AuSiAs (space group C2) / r2SCAN / average Au Bader charge -0.68 e / average Si Bader charge 0.96 e / average As Bader charge -0.27 e